DFT results

compound, case, functional, remark, mole fraction (at the temperature where the vapor pressure is 1 Torr)
gaseous ReC5O5 in the saturated vapor over solid Re2(CO)10, "molecular crystal, space group C2/c, 2 formula units per primitive cell", rev-vdW-DF2, "this method missed its lab check on differences between like compounds; melting and decomposition are ignored; this method overstates metal-organics' vapor pressures, on average over tenfold; this functional's sublimation energies depend on the pseudopotentials", 5.1e-13
gaseous MoC4F6O4 in the saturated vapor over solid Mo2(O2CCF3)4, "molecular crystal, space group P-1, 1 formula unit per primitive cell", r2SCAN-D4//rev-vdW-DF2, "the same calculation in rev-vdW-DF2 missed its lab check on differences between like compounds; melting and decomposition are ignored; this method overstates metal-organics' vapor pressures, on average over tenfold; a very soft mode may overstate the entropy and pressure", 7.1e-27
gaseous AlC6H13O3 in the saturated vapor over solid Al2(C4H7O3)2(Me)4 (C4H7O3 has SMILES COC(=O)C(C)[O-]), "molecular crystal, SG P21/c, 2 f.u./primitive cell, hypothetical packing modeled on the Ga analog", PBE0-D4//rev-vdW-DF2, "the same calculation in rev-vdW-DF2 missed its lab check on differences between like compounds; melting and decomposition are ignored; this method overstates metal-organics' vapor pressures, on average over tenfold", 0.0028
gaseous WSF4 in the saturated vapor over solid WSF4, "chain structure, space group Pca21, 8 formula units per primitive cell", PBE0-D4//rev-vdW-DF2, the same calculation in rev-vdW-DF2 missed its lab check on differences between like compounds; melting and decomposition are ignored, 1
gaseous TaI5 in the saturated vapor over solid Ta2I10, "molecular lattice, sp. gr. P-1, primitive-cell Z = 1, hypothetical packing borrowed from the Nb congener", r2SCAN+rVV10//rev-vdW-DF2, the same calculation in rev-vdW-DF2 missed its lab check on differences between like compounds; melting and decomposition are ignored; the crystal's vibrations may need more k-points, 1